| Compound | Symmetry | Case | Functional | Remark | Result |
|---|---|---|---|---|---|
| GaP with 1×10¹⁵ cm⁻³ Cd at +0.39% strain | - | - | VASP (PBEsol) | - | binding energy 60.5 meV; rms radius 1.99 nm; freeze-out temperature 102 K |
| Er2Ni2I | P63/mmc | - | DFT (r2SCAN) | - | formation energy -0.7 eV/atom |
| Pb₃Br₂F₄ | P3̄m1, no. 164 | - | HSE06+D3 | - | calculated least direct gap 4.30 eV; density 6.97 g/cm³ |
| CsSbSe2 | P21/c | Sn on Sb's site | r²SCAN+rVV10, against HSE06's band edges | - | defect's deepest level, from the nearer band edge 0.86 eV; dopant's acceptor level above the valence-band top 0.86 eV |
| nickel dioxide | Pnnm, no. 58 | - | DFT (r2SCAN) | - | volume 9 Å³/atom |
| L12 Pt₃Zn | - | (110) face | DFT (PBE) | - | surface energy 1.7 J/m2 |
| PuNi₂Al | R3̄m, no. 166 | - | DFT (r2SCAN) | - | density 10.24 g/cm³; cohesive energy 4.32 eV/atom; states at Fermi level 0.485 per eV per atom |
| AlSb, doped with 10^18.7 cm⁻³ Zn, grown at 680 °C with anion share 0.5 | - | - | Our DFT code (r²SCAN) | - | log10 of the holes per cm³ 18.70; log10 of the compensating charge per cm³ 12.58; supersaturation -0.640 eV |
| 1.3 µm of GaP, doped to 1e16 cm⁻³ | - | - | VASP (PBE) | - | breakdown voltage 50.6 V; electrons' drift velocity at breakdown 0.714 10⁷ cm/s; field at which holes ionise 10⁴ times per cm 0.376 MV/cm |
| CaScO(BO₃) | Pnma, no. 62 | - | DFT (r2SCAN) | - | net magnetic moment 0.0 μB/atom |
| GaSb:Be (N_Be = 10^16.2 cm⁻³, T_growth = 700 °C, anion share = 0.6) | - | - | Our DFT code (r²SCAN) | in holes, at the solubility limit | log10 of the doping limit per cm³ 20.46 |
| Al₃₈Ga₉B₁N₄₈:Ge at a strain of −2% | - | - | VASP (PBEsol, Makov-Payne) | - | (+/−) depth -0.00838 eV; correlation energy U 0.125 eV; optical ionisation energy 1.15 eV |